PrIrGe in Pnma, (010)-oriented surface, thickness t = 4.4 Å by PBEsol+SOC → D(E) averaged from about 0.2 eV below to about 0.2 eV above EF 2.573 states/eV per atom, highest spin magnetic moment among all atomic sites 2.031 Bohr magnetons, largest orbital moment magnitude on any atom 1.490 Bohr magnetons
Ca2Fe2Ge2N in C2/m, (010)-oriented surface, thickness t = 9.8 Å by r2SCAN+rVV10 → D(E) averaged from about 0.2 eV below to about 0.2 eV above EF 0.629 states/eV per atom
YSc2Pd4In in R-3m, (10-10)-oriented surface, thickness t = 6.7 Å by PBEsol → D(E) averaged from about 0.2 eV below to about 0.2 eV above EF 0.748 states/eV per atom
BaCa2Mg in P4/mmm, (110)-oriented surface, thickness t = 8.3 Å by WC → D(E) averaged from about 0.2 eV below to about 0.2 eV above EF 1.297 states/eV per atom
Co3NiAl3 in R3m by PBEsol → D(E) averaged from about 0.2 eV below to about 0.2 eV above EF 0.973 states/eV per atom, spin polarization around the Fermi energy -41.87 %, highest spin magnetic moment among all atomic sites 1.292 Bohr magnetons
Y2Au2Bi in P4/mbm by MS-PBEl → D(E) averaged from about 0.2 eV below to about 0.2 eV above EF 0.521 states/eV per atom
Rh3In4 in R-3m by r2SCAN+SOC → D(E) averaged from about 0.2 eV below to about 0.2 eV above EF 0.482 states/eV per atom
TaNb2Mo3 in P4/mmm by PBEsol → D(E) averaged from about 0.2 eV below to about 0.2 eV above EF 0.584 states/eV per atom